Calculated properties

compound, symmetry, system, method, remark, result
Co₂AlSi₂, P-3m1, "point defect As_Co, As doping level: 8.33%", hybrid DFT (HSE06), -, density of states within about 0.4 eV of the Fermi level 0.167 states/eV per atom
Mg₄Y₃Cu₂, -, "thin film exposing the (001) face, ~8 Å thick, indexed on the ordered crystal's axes", WC, -, theoretical band gap 0.00 eV
NbTi5C6, P2/m, "neutral Nb-on-Ti antisite (site 2 of 3), 24-atom cell", TM, -, density of states within about 0.4 eV of the Fermi level 0.246 states/eV per atom
Pt5Zn, P4/mmm, -, SG4, -, density of states within about 0.4 eV of the Fermi level 1.064 states/eV per atom
Au2Ag2SnBi, I4mm, "neutral Au-on-Bi antisite, 30-atom cell, from the pure elements", DFT (r2SCAN), -, formation energy 0.11 eV
SrFeO2Cl, C2/m, -, DFT (PBEsol), not the ground state, theoretical band gap 0.00 eV
Sn₄Ge₆S₂TeSe₇, Pm, -, DFT (PBEsol), -, density 5.835 g/cm³; mean distance to the nearest neighbour 2.714 Å; lattice constant a 6.955 Å; lattice constant b 4.019 Å; lattice constant c 17.00 Å; β of the conventional cell 97.56 °
LiO2Cl, -, "S substituting for Cl in a sheet, 1 in 8", hybrid DFT (HSE06), doubtful, electron affinity 2.30 eV
Y₂Zn₆Ge₃, P-62m, -, hybrid DFT (HSE06), -, theoretical band gap 0.00 eV
RbAgAu₂Se₂, C2/m, -, vdW-DF, doubtful: it relaxed to a cell whose proportions differ from the given one's by over 8%, mean electron effective mass 0.32 m_e
MgAlInSnO₆, R3, -, hybrid DFT (HSE06), -, theoretical band gap 4.36 eV
Co₃CuAl₄, P4/mmm, "point defect Ga_Al (13-fold site), substitution level 1/16", DFT (PBEsol), -, substitution energy 0.50 eV
orthorhombic magnesium silicon nitride, -, "point defect Pt_Si, substitution level 1/8", DFT (r2SCAN), -, net spin moment of the cell 2 μB; largest spin moment on one atom 0.632 μB
Cs₂PdHgCl₆, I4/mmm, -, TASK, -, theoretical band gap 1.81 eV
LaFe₂Si, R-3m, -, DFT (PBEsol), without LO-TO splitting, highest zone-center phonon frequency 420 cm-1
RbNa2SbO4, I-42m, "(100) surface, 14.9 Å film", HSE12s, -, ionization energy 7.62 eV